Computed values

ωB97M-V/SMD//B3LYP-D4 run on first transition state (TS1) for breaking the Si-N bond of the Si3N4 model cluster Si(NH2)(OH)2-NHSiH3 with HF in water, 3 further explicit waters, etchant at 1 mol/L, associative path; at this point: Si-F forms finished: Si-N Wiberg bond order (bond to the leaving group) = 0.83, intrinsic atomic orbital charge on the central Si = 1.87 e, intrinsic atomic orbital charge on the leaving N = -1.19 e, Si-F Wiberg bond order (forming bond) = 0.13
B2GP-PLYP-D3(BJ)//ωB97X-D3(BJ) run on reaction FeCl(CO)4(g) → Fe(CO)4(g) + Cl(g) (remark: not checked against measurements; a ground state's spin is unsure; spin-contaminated) finished: bond dissociation energy at 0 K = 3.14 eV
r2SCAN on HSE06 geometries run on wurtzite OZn (P6_3mc), complex of a Sn atom occupying a Zn lattice site and a Zn vacancy, charge +1, spin 1/2, about C1 symmetry, nucleus: Zn with 4 O at 1.97 to 1.98 Å, 3.55 Å from the atom with the most spin finished: quadrupole coupling eQVzz/h of ⁶⁷Zn = -1.06 MHz, net spin on the atom (in its Voronoi cell) = 0.002 electrons
transition-state theory on optB88-vdW//r2SCAN+rVV10 (no better than guessing on published processes) run on bare C54-TiSi2(001) versus amorphous HfO2 with 6.7 OH per nm², initial uptake of tetrakis(dimethylamido)hafnium after the inhibitor (dimethylamino)trimethylsilane (100 Pa; a full layer wherever it stays), precursor at 10 Pa (remark: r2SCAN+rVV10 missed its lab check on sticking probabilities; first steps on ideal surfaces, not a film's selectivity; one patch of a glass that a learned potential made; the limits are for a further step that takes 1 s or no time; the slab has a lower form; this approach missed its lab check on selectivity; uptake on HfO2 is rough; uptake on TiSi2(001) is rough) finished: lower limit of log10 of the uptake rate on TiSi2(001) over that on HfO2 (150 °C) = -12.5, lower limit of log10 of the uptake rate on TiSi2(001) over that on HfO2 (250 °C) = -10.1, upper limit of log10 of the uptake rate on TiSi2(001) over that on HfO2 (150 °C) = 0.4, upper limit of log10 of the uptake rate on TiSi2(001) over that on HfO2 (250 °C) = 0.1
r2SCAN meta-GGA run on CMo (P-6m2), interstitial Al atom finished: Bader charge of Al = 2.11 e, magnetic moment of Al = 0.0 μB, relaxation volume = 14.4 Å³, shortest Al-C distance = 1.84 Å, shortest Al-Mo distance = 2.32 Å
r2SCAN+rVV10 run on freestanding ZrO2 membrane with (001) faces and 6 cation layers, derived from the polar oIII polymorph (Pca2_1), polar axis c, with 1 H2O taken up on each face per 27 Å² cell, faces named by its polarization as cut (remark: not checked against measurements; the film left that phase as it relaxed, and what it became depends on the search) finished: mean bond length in cation layer 1 (counted from the polarization's positive face) = 2.124 Å, mean bond length in cation layer 2 (counted from the polarization's positive face) = 2.142 Å, mean bond length in cation layer 3 (counted from the polarization's positive face) = 2.143 Å, mean bond length in cation layer 4 (counted from the polarization's positive face) = 2.144 Å, mean bond length in cation layer 5 (counted from the polarization's positive face) = 2.148 Å, mean bond length in cation layer 6 (counted from the polarization's positive face) = 2.119 Å
LAK on r2SCAN geometries run on low-density non-crystalline InGaZnO4 (mass density 4.75 g/cm³), O atom (bonded to 1 In, 1 Ga and 1 Zn; 3.47 Å from the defect) at interstitial H (charge -1; as H on metal; nearest metals In at 1.8 Å, Ga at 2.7 Å, Zn at 2.8 Å, Ga at 3.1 Å and In at 3.3 Å) (remark: such values missed their lab check; a learned potential made the glass; usually not the lowest form at this charge) finished: quadrupole coupling C_Q of ¹⁷O = 4.82 MHz
r2SCAN on r2SCAN+rVV10 geometries run on a free-standing (100) film of 6 cation layers cut from polar orthorhombic (Pca21) Hf0.5Zr0.5O2, polar axis c, Hf and Zr in alternate planes, with 1 × (O added as a peroxide) on each face per 26 Å² cell (remark: not checked against measurements) finished: surface energy (mean of both faces, relative to the crystal and free O2 at 0 K) = 1.65 J/m², energy relative to the bulk monoclinic (P21/c) phase and free O2 at 0 K = 491.8 meV per cation, energy of the crystal that it was cut from relative to the bulk monoclinic (P21/c) phase = 54.6 meV per cation, energy change from the bare film (per O added as a peroxide, taking up O2, negative if favorable) = 0.073 eV, vacuum level at the polarization's positive face minus that at its negative face = -0.18 eV
transition-state theory on r2SCAN+rVV10 run on bare Ru(0001), reaction Ru(EtCp)(dmpd) → C14H19Ru* + H* (by C-H scission; Ru(EtCp)(dmpd) = (2,4-dimethylpentadienyl)(ethylcyclopentadienyl)ruthenium) at a full inhibitor layer of pyridine (bound by pyridine → pyridine*; 2.5 per nm²), 1.57 nm² cell, gas at 10 Pa (remark: not checked against measurements; assumes that the H is carried off; with estimated vibrations) finished: log10 of the net rate per site in s⁻¹, ignoring competing reactions (150 °C) = -10.4, log10 of the net rate per site in s⁻¹, ignoring competing reactions (250 °C) = -8.6, log10 of the net rate per site in s⁻¹, ignoring competing reactions (350 °C) = -7.4
RPBE//rev-vdW-DF2 run on reaction MoH2Cp2* → MoH2(cyclo[CCHCHCHCH])(Cp)* + H* on Mo(110) precovered with 4.6 NH per nm², 1.75 nm² cell finished: activation barrier from the adsorbed reactant = 1.22 eV, energy of the transition state relative to the gas-phase reactant = -0.32 eV
HISS run on N_O with added H near the a-HfO2/a-InGa3Zn2O8 interface, 6.4 Å into the amorphous InGa3Zn2O8 from interface 1 (remark: one site in one model; includes a wider rearrangement of the stack; its depth differs with its charge; not checked against measurements) finished: binding energy (positive if bound) relative to a free H atom (Fermi level at the VBM of amorphous InGa3Zn2O8) = 6.50 eV
r2SCAN+rVV10 run on bare m-HfO2(-111), band of the rock of CH3 bonded to N (the 2nd highest in wavenumber of 3 such; 3 modes per cell) at the reacting site after the step SiMe3(NMe2) → SiMe3* + NMe2*, 1.3 nm² cell (remark: not checked against measurements; the product may have lower forms) finished: infrared intensity (per cell, field normal to the surface) = 3.4 km/mol